Simulation summary

* Cr2InO12Sc3 in Amm2, No. 38: HSE06 hybrid DFT calculated band gap 3.24 eV
* Fe2Co3 in R-3m, (0001) surface, 4.0 Å film: WC electronic DOS in a window of about ±0.2 eV centered on the Fermi energy 1.068 states/eV per atom, spin polarisation in the vicinity of the Fermi level -75.60 %, highest spin moment of any atom 2.650 μ_B
* Pd5Se4(100) surface in P21/c, No. 14, 12.9-Å-thick slab: DFT (PBEsol) ⟨d_NN⟩ 2.401 Å, slab thickness between the outermost nuclei 11.81 Å, minimum nearest-neighbour distance 2.375 Å
* ZnTa2O6 in Imm2, (100) surface, 11.3 Å film: r²SCAN+rVV10 electron affinity χ 3.14 eV
* C5Ca4FeMnNi in Cm, No. 8: MGGAC net spin moment 0.37 μ_B/atom
* Hf2MoO6 in C2/m, No. 12: r2SCAN meta-GGA highest spin moment of any atom 1.762 μ_B
* Hf2Ni4Si4Zr in Immm, No. 71: vdW-DF2 electronic DOS in a window of about ±0.4 eV centered on the Fermi energy 0.427 states/eV per atom
* AuCa4N2Sn(010) surface in Amm2, No. 38, 8.7-Å-thick slab: optB88-vdW electronic DOS in a window of about ±0.2 eV centered on the Fermi energy 0.486 states/eV per atom
* Ni8Sb in I4/mmm, (110) surface, 10.6 Å film: GAM (remark: doubtful: it includes the strain energy of another functional's geometry) surface energy 2.29 J/m2
* LaBiRu2O6 in R3, neutral Ru vacancy (site 2 of 2), 30-atom cell, from the pure elements: HSE06 hybrid DFT (remark: doubtful: it includes the strain energy of another functional's geometry) E_f 1.34 eV
* Ru4Cu3Al7 in P4/mmm: DFT (PBEsol) E_form -0.53 eV per atom
* Hf3N2Sc in P-3m1, No. 164: HSE06 hybrid DFT electronic DOS in a window of about ±0.4 eV centered on the Fermi energy 0.519 states/eV per atom
* Al5GaSb6 in Pmm2, No. 25, Si replacing Al (Si_Al) (site 2 of 3), 1 of 10 replaced: r2SCAN meta-GGA reflectance (589 nm) 38.08 %, index of refraction at 589 nm 4.157, 589 nm extinction coefficient 0.512, index of refraction at 193 nm 0.758, 193 nm extinction coefficient 2.286
* ordered YAs0.5Sb0.5(11-20) surface in P63/mmc, No. 194, 10.4-Å-thick slab: PET-MAD-S 1.6 (machine-learned potential) surface energy 1.18 J/m2
* Mg2NSc6(111) surface in Fm-3m, No. 225, 10.4-Å-thick slab: HISS electronic DOS in a window of about ±0.2 eV centered on the Fermi energy 0.806 states/eV per atom
* CuH6IrK2(11-20) surface in P-3m1, No. 164, 11.3-Å-thick slab: DFT-LDA E_vac − E_VBM 3.65 eV
* AuBi2Sb(10-10) surface in R-3m, No. 166, 5.0-Å-thick slab: HISS electronic DOS in a window of about ±0.2 eV centered on the Fermi energy 0.168 states/eV per atom
* O6Pt2Sn in C2/m, No. 12, isolated sheet, 1L nanosheet: HSE06+D3 calculated E_g^dir 3.784 eV
* MgPd2Sr(11-20) surface in R-3m, No. 166, 4.5-Å-thick slab: r²SCAN+rVV10 workfunction 3.75 eV
* OZr3 in P6322, No. 182: MACE-MPA-0 (machine-learned potential) E_form -1.43 eV per atom
* MoS7Se3W4 in Cm, No. 8, neutral W vacancy (V_W) (site 2 of 4), relative to the pure elements, supercell of 30 atoms: rVV10 E_f 4.76 eV
* AsCoMg(110) surface in Pnma, No. 62, 10.1-Å-thick slab: r2SCAN meta-GGA (remark: doubtful) electronic DOS in a window of about ±0.2 eV centered on the Fermi energy 0.357 states/eV per atom, spin polarisation in the vicinity of the Fermi level 1.91 %, highest spin moment of any atom 1.588 μ_B
* Cu3Mg2Si4Sr2Zn in Cm, No. 8: DFT (PBEsol) mean Zn–neighbor distance (3 nearest neighbors) 2.442 Å, mean Cu–neighbor distance (3 nearest neighbors) 2.407 Å
* ordered Ta7W0.5Mo0.5 in P4/mmm, No. 123, neutral O at an interstitial site (O_i), relative to the pure elements, supercell of 32 atoms: DFT (PBEsol) E_f -3.44 eV